DFT results

| crystal | space group | system | functional | remark | result |
|---|---|---|---|---|---|
| IrMn3Ti3Hf | Pmmm | - | PBEsol | - | mean density of states in a window of roughly ±0.4 eV centred on E_F 0.873 states/eV per atom; degree of spin polarisation around E_F -27.17 %; isotropic shear modulus μ (Hill approximation) 87.27 GPa; Young's modulus (Voigt–Reuss–Hill average) 228.7 GPa; frequency of the highest optical mode at Γ in the computed cell 304.4 cm⁻¹; maximum spin magnetic moment on a single atom 0.533 μ_B |
| RuRhCoNi2 | Cm | - | r2SCAN | - | mean density of states in a window of roughly ±0.4 eV centred on E_F 1.141 states/eV per atom; degree of spin polarisation around E_F -20.17 %; maximum spin magnetic moment on a single atom 2.063 μ_B; mixing enthalpy with respect to Cm RuRhCo3 and Cm RuRhNi3 4.701 meV atom⁻¹ |
| 1T-VSe2 | - | substitutional Bi impurity at the Se site, site fraction 1/18 | v2-sregTM | doubtful: the cells may differ in a second way, such as a distortion that only some of them made, so their differences needn't come from the stated change | mean density of states in a window of roughly ±0.4 eV centred on E_F 0.557 states/eV per atom; degree of spin polarisation around E_F 40.74 %; cell spin magnetic moment 9.809 μ_B; maximum spin magnetic moment on a single atom 1.338 μ_B |
| GaBPSb | Cm | - | PBEsol | - | mean density of states in a window of roughly ±0.4 eV centred on E_F 0.088 states/eV per atom |